Computed values

compound  system  functional  remark  ground-state partial charge on Ru from Bader analysis [e]  Bader charge of Ru with the core hole (hole charge included) [e]
Ru(0001)-p(2×2)-O (θ = 1/4, hcp sites)  surface Ru atom (bonded to 9 Ru, and to O of the adsorbate; 1.2 Å below the adsorbate-free surface's top heavy atom) beside reacted N2O (split into N2 (on Ru) and O (on Ru)), at a coverage of 0.99/nm²  r2SCAN on r2SCAN+rVV10 geometries  other products may be lower  0.25  -0.06